Calculated properties

Ag6AlCd in P4/mmm by r2SCAN+SOC → formation enthalpy -0.04 eV atom⁻¹
VSTe in P2/m by rVV10 → formation enthalpy -0.62 eV atom⁻¹